{"formula": "Sc₂InGaN₄", "sg": "P2/m, No. 10", "xc": "PBEsol", "polycrystalline shear modulus in the Voigt-Reuss-Hill approximation [GPa]": 104.0, "VRH Young's modulus [GPa]": 266.8, "Poisson's ratio (Voigt–Reuss–Hill average)": 0.283, "longitudinal acoustic velocity (polycrystalline average) [km s⁻¹]": 7.470, "polycrystalline shear wave velocity [km s⁻¹]": 4.108}